DFT results

We ran HSE06+D3 on Ne (neon) (Fm-3m, no. 225) (remark: doubtful: two programs disagree under rVV10) and found that its density is 1.857 g cm⁻³, its average nearest-neighbor distance ⟨dNN⟩ is 2.944 angstrom, its lattice parameter a is 4.163 angstrom and its ⟨dNN⟩ (Ne site, 12-fold coordination) is 2.944 angstrom. Measurements on Ne (fcc, Fm-3m) find a density of 1.51 g/cm³ (4 K).

When O5Sr2Ti2 (Pmmm, no. 47) is calculated with r2SCAN, the density is 4.871 g cm⁻³, the average nearest-neighbor distance ⟨dNN⟩ is 2.110 angstrom, the lattice parameter a is 3.854 angstrom, the cell parameter along the b axis is 3.942 angstrom, the c-axis length is 7.875 angstrom and the ⟨dNN⟩ (Sr site, 10-fold coordination) is 2.752 angstrom.